DFT results

| Formula | Space group | Case | Functional | Remark | Formation energy [eV] |
|---|---|---|---|---|---|
| tetragonal PtAgCu3 | I4mm | neutral Pt-site vacancy, pure-element reservoirs, 45-atom supercell | OFR2 | doubtful: it includes the strain energy of another functional's geometry | 1.52 |
| La2PtAl3 | R-3m | neutral La vacancy, 24-atom cell, from the pure elements | PET-MAD-S 1.6 (machine-learned potential) | - | 2.22 |
| rhombohedral RhCu5 | R32 | neutral Cu-site vacancy (next to 9 Cu and 3 Rh), 24-atom simulation cell, Cu-rich chemical potentials | SCAN+rVV10 | doubtful: it includes the strain energy of another functional's geometry | 1.51 |
| TiMo3S8 | Pmm2 | neutral S vacancy (site 1 of 4), 24-atom cell, from the pure elements | rVV10 | - | 2.37 |